Simulation summary

1. bcc-Mo(110)/N/bcc-Mo(110) with an interfacial N areal density of 3.6 nm⁻², bottom layer named first, in-plane close-packed directions parallel: LAK + Landauer transport (remark: the same calculation in r2SCAN missed its lab check on sharp joins of pure metals; an idealized interface) AR 0.494 fΩ m², mean electron reflectance 35.6 %, Landauer–Büttiker conductance per unit area 0.7196 ×10¹⁵ S/m²
2. gas-phase reaction TiEt → Ti + Et: r²SCAN-D4//PBE0-D3(BJ) (remark: a ground state's spin is unsure) enthalpy of bond dissociation at 298 K 237.7 kJ/mol
3. TeOBr⁺ + Br + 2e⁻ channel in electron ionization of gaseous TeOBr2: B2GP-PLYP-D3(BJ)//ωB97X-D3(BJ) (remark: not checked against measurements) thermodynamic energy threshold E_thr at 0 K 10.92 eV
4. β-Ga2O3 (C2/m, monoclinic), C interstitial defect (C_{i}), net charge +2 e: r²SCAN net Bader charge of one oxygen atom located 2.9 Å from the centre of the defect -1.28 e, net Bader charge of one gallium atom located 3.0 Å from the centre of the defect 1.91 e, net Bader charge of one oxygen atom located 3.1 Å from the centre of the defect -1.30 e, net Bader charge of one gallium atom located 3.2 Å from the center of the defect, for the lower-valued of 2 kinds of site there 1.91 e, Bader charge of one Ga atom 3.2 Å from the defect center (higher value of the 2 types at that distance) 2.00 e, net Bader charge of one oxygen atom located 3.2 Å from the centre of the defect -1.28 e
5. rutile-structured TiO2, (100) film at +0.5% biaxial strain, space group Pnnm, the ideal rutile cell's axes, single domain at 0 K and fixed strain: r²SCAN+rVV10 with PBEsol's Born charges and ε∞ (remark: this method missed its lab check; undoped rutile TiO2 comes out much too soft) out-of-plane dielectric constant between fields of ±1 MV/cm 222, out-of-plane induced polarization at 1 MV/cm 19.58 μC cm⁻², stored energy density U (E = 1 MV/cm, out of plane) 8.34 J/cm³
6. loss of one H atom from adsorbed CH3 to the Ru(0001) surface, leaving CH2* and H*: harmonic transition-state theory on RPBE//rev-vdW-DF2 decadic logarithm of the forward rate coefficient in s⁻¹ at 200 °C 8.9, decadic logarithm of the forward rate coefficient in s⁻¹ at 300 °C 9.6, decadic logarithm of the forward rate coefficient in s⁻¹ at 400 °C 10.1, log10 of the reverse rate constant in s⁻¹ at 300 °C, per site at unit coverages 7.7
7. reaction N2H4* + F* → NH2NH* + HF* on the Rh(111) surface: harmonic transition-state theory on RPBE//rev-vdW-DF2 (remark: a lower minimum lies just before the saddle) log10 of the forward rate constant in s⁻¹ at 200 °C, per site at unit coverages 13.0, log10 of the forward rate constant in s⁻¹ at 300 °C, per site at unit coverages 13.1, log10 of the forward rate constant in s⁻¹ at 400 °C, per site at unit coverages 13.1
8. bare (100) face of TiN, reaction RuCp2 → C10H9Ru* + H* (by C-H scission, with the H going to the surface's N; RuCp2 = bis(cyclopentadienyl)ruthenium), in-plane cell area 1.16 nm²: r²SCAN+rVV10 H-N distance of the bond formed in the reaction, in the product geometry 1.05 Å
9. initially unpassivated InP(110) with chlorine adsorbed to an areal density of 8.2 atoms/nm², 1.47 nm² slab cell: r²SCAN+rVV10 (remark: a rebuilt layer, which a real surface needn't reach) mean QTAIM (Bader) atomic charge in the starting surface, surface In subsequently bonded to 1 added Cl 0.89 e, q_In from Bader analysis, averaged over surface In with 1 bonded added Cl, after modification 1.20 e, initial mean bond distance to back-bonded P neighbours, intact bonds, for surface In that takes up 1 added Cl 2.529 Å, mean d(In–P) of intact back bonds, post-modification, surface In with 1 added Cl 2.582 Å
10. AlN(10-10) with NH2 and H coadsorbed on all surface Al and N sites, respectively (one per site), reaction N-H* + BCl3 → N-BCl2* + HCl (first ligand exchange), A_cell = 0.93 nm²: transition-state theory on rev-vdW-DF2//r²SCAN+rVV10 (remark: r2SCAN+rVV10 missed its lab check on barriers; a lower path may exist; the products lie above the transition state) log_10 k(100 °C) for barrier crossing by the adsorbed reactant (k in s⁻¹) 10.9, log_10 k(200 °C) for barrier crossing by the adsorbed reactant (k in s⁻¹) 11.2, log_10 k(300 °C) for barrier crossing by the adsorbed reactant (k in s⁻¹) 11.5, log_10 k(400 °C) for barrier crossing by the adsorbed reactant (k in s⁻¹) 11.6
11. clean W(100) surface, one impact of a neutral 25 eV He atom, incident along the normal, on a line that passes 0.70 Å from W at the top and 1.57 Å from W 1.5 Å below the top, slab at 0 K, at the moment of the greatest force on the projectile: r²SCAN molecular dynamics (remark: one trajectory, not a mean) force acting on the projectile 68.6 eV/Å, distance r from the incident particle to the nearest W atom 1.09 Å, instantaneous penetration depth of the projectile from the topmost host atom (negative above it) -0.75 Å, projectile KE 9.94 eV
12. gas-phase RhF homolysis to Rh and F: PBE0-D3(BJ)//ωB97X-D3(BJ) (remark: not checked against measurements; a ground state's spin is unsure; an atom's spin-orbit lowering may be too small) bond dissociation energy at 0 K 3.85 eV
13. one N atom replacing one O atom in amorphous In-Ga oxide (In:Ga atomic ratio 2:1), n-type limit (EF at the CBM), chemical potentials set by ½N2 and ½O2, original first shell of the O site: Ga at 1.83 Å, In at 2.03 and 2.11 Å: r²SCAN (remark: a learned potential made the glass; not checked against measurements, and a related check on crystals missed; one site in one model) defect formation energy, q = +1 5.30 eV, defect formation energy, q = -1 4.54 eV
14. gas-phase ion-pair formation e⁻ + ZnMe(tBu) → ZnMe⁻ + tBu⁺ + e⁻: r²SCAN-D4//ωB97X-D3(BJ) (remark: not checked against measurements) thermodynamic energy threshold E_thr at 0 K 8.34 eV
15. Si-doped antipolar orthorhombic Pbca HfO2 with 6.25% of the cation sites occupied by Si, in-plane lattice fixed to the polar phase's (001) plane at 0% biaxial strain, most stable orientation of this phase, one Hf30Si2O64 special quasirandom structure: r²SCAN (remark: not checked against measurements) smallest of the three pseudocubic lattice parameters 4.997 Å, intermediate pseudocubic lattice parameter 5.019 Å, length of the longest pseudocubic cell edge 5.298 Å
16. wurtzite GaN doped with 16.7% Y on the cation sites, (0001) thin film, in-plane biaxial strain -1%, one Ga40Y8N48 quasirandom supercell, homogeneous ferroelectric switching along the path through the planar h-BN-like configuration: GGA-PBEsol (remark: not checked against measurements) ΔEsw (switching barrier) 463.8 meV per formula unit, energy of the switched state referenced to the as-built state, dopants staying on the same sites 3.2 meV per formula unit
17. hydroxylated m-ZrO2(-111) with 4.5 bridging OH/nm², reaction [C5H13O2Si]* + Hf(NMe2)4 → NMe2* + [C5H13O2Si]Hf(NMe2)3* (Hf(NMe2)4 = tetrakis(dimethylamido)hafnium) at a full inhibitor layer of trimethoxy(propyl)silane (bound by Si(nPr)(OMe)3 + H* → SiC5H13O2* + CH4O; 2.3 per nm²), 1.33 nm² slab cell, gas phase at 10 Pa: transition-state theory on optB88-vdW//r²SCAN+rVV10 (remark: not checked against measurements; from a constrained structure, not a true saddle; the final products' energy is unknown; with estimated vibrations) log10(r_net / s⁻¹) per site at 150 °C, competing reactions neglected -47.2, log10(r_net / s⁻¹) per site at 250 °C, competing reactions neglected -39.7, log10(r_net / s⁻¹) per site at 350 °C, competing reactions neglected -34.7
18. W_4 on clean β-Si3N4(0001), most stable isomer lying flat on the surface: r²SCAN+rVV10 (remark: the surface is metastable, as it has a lower form; the flat form isn't level) minimum W–W distance within the cluster 2.36 Å, d_min to surface N 1.93 Å, net atomic charge summed over the cluster, Bader method 2.99 e, sum of the Hirshfeld spin moments of the cluster atoms 0.2 μB, adhesion energy from a single-point free-cluster reference at the supported geometry (positive if bound) 16.87 eV
19. gas-phase dissociative electron attachment e⁻ + GaMe2(NMe2) → GaMe2⁻ + NMe2: PBE0-D3(BJ)//ωB97X-D3(BJ) (remark: not checked against measurements) thermodynamic energy threshold E_thr at 0 K 2.38 eV
20. reaction Ir(MeCp)(cod)* + H* → Ir(cod)* + MeCpH* on Ir(111), MeCpH: 1-methylcyclopentadiene, cod: 1,5-cyclooctadiene: RPBE//rev-vdW-DF2 (remark: the saddle is only one stage's, and another may be higher; DFT didn't follow the whole path) Ea relative to separately adsorbed reactants 0.90 eV
21. silicon (100) surface in the 2×1 reconstruction with one fluorine atom at each end of every dimer, etch step (*Si)CF3 + HF(g) → *SiF + CHF3(g) (HF breaking the last C-Si back bond; once the site has reacted with 2 F2; C in place of the reacting Si atom), A_cell = 1.18 nm²: rev-vdW-DF2//r²SCAN+rVV10 (remark: r2SCAN+rVV10 missed its lab check on barriers) activation energy from the adsorbed state 1.76 eV, transition-state energy relative to the separated reactants 1.47 eV, effective activation energy Ea,eff (largest rise from any state to any subsequent state, desorption included) 1.76 eV
22. amorphous In2O3, In atom (neighbours O at 2.02, 2.11, 2.16, 2.20 and 2.47 Å; nearest metal In at 3.12 Å; 2.2 Å from the defect) at an O vacancy (charge +2; the missing O was bonded to 4 In; nearest metals In at 2.2 Å, In at 2.5 Å, In at 2.9 Å, In at 3.0 Å and In at 3.6 Å): r²SCAN (remark: such values missed their lab check, which had only other elements; a learned potential made the glass) QCC C_Q for In-115 -352 MHz, EFG asymmetry parameter η 0.58
23. CsCl-type IrAl(110) / 4 atomic planes of hcp Ru(0001) / CsCl-type IrAl(110) junction, bottom → top, 5:10:5 surface cells, ε_max = 3.2%, close-packed rows ∥: GGA-PBEsol (remark: the same calculation in r2SCAN missed its lab check; an idealized interface) adhesion work at the Ru/top IrAl interface 4.40 J/m²
24. the aqueous oxidation of the Si-Ge bond of SiH(GeH3)(SiH3)-GeH3 (a cluster model of SiGe) by HO2⁻, 3 further explicit waters, etchant at 1 mol/L, multistep oxidation: LC-ωPBE-D3(BJ)/SMD//B3LYP-D4 (remark: this method missed its lab check) G(reactant complex) − G(separated reactants) at 25 °C 16.7 kJ/mol, ΔG of TS1 for Si-O bond formation at 25 °C with respect to the separate reactants 43.5 kJ/mol, Gibbs free energy of the intermediate (adduct) relative to the separated reactants at 25 °C 30.5 kJ/mol, ΔG(TS2) vs. separated reactants (Ge–O forming, Si–Ge and O–O breaking, 25 °C) 77.6 kJ/mol, free energy of the product complex with respect to the isolated reactants at 25 °C -398.2 kJ/mol